DFT results

Sr3Ca5Hf4O16 in C2, gap: G0W0, wavelength: 589, thickness: 500
functional: G0W0 from r2SCAN
calculated G0W0 band gap to which the spectrum is shifted: 6.17 eV